Calculated properties

Ru2Pt [I4/mmm]
functional: DFT-r2SCAN
average QTAIM charge of Ru: 0.19 e
average QTAIM charge of Pt: -0.38 e

magnesium aluminum hydride MgAlH5 [C222_1]
functional: DFT-r2SCAN
average QTAIM charge of Mg: 1.68 e
average QTAIM charge of Al: 2.37 e
average QTAIM charge of H: -0.81 e